We ran PBEsol on kesterite-type CZTSe (+1.5% biaxial strain parallel to (001), zero out-of-plane strain) and found that its average nearest-neighbor distance is 2.443 angstrom, its min. Se–1NN distance is 2.408 angstrom and its maximum distance from Se to its first-shell neighbors is 2.612 angstrom.
We ran PBE on a sheet of PbPtSe4 (on the lattice of SnPtSe4) and found that its average nearest-neighbor distance is 2.576 angstrom, its out-of-plane distance between the outermost atoms is 3.176 angstrom and its ⟨dNN⟩ (Pb site, 6-fold coordination) is 2.803 angstrom.
When MnPtNi6 intermetallic (#123) (lattice parameters set to MnCoNi6 values) is calculated with PBEsol, the average nearest-neighbor distance is 2.435 angstrom and the ⟨dNN⟩ (Pt site, 12-fold coordination) is 2.499 angstrom.
When the iron nickel boride Fe3NiB4 (#44) (+2.4% biaxial strain parallel to (010), zero out-of-plane strain) is calculated with PBEsol, the average nearest-neighbor distance is 1.982 angstrom, the min. Ni–1NN distance is 2.147 angstrom and the maximum distance from Ni to its first-shell neighbors is 2.199 angstrom.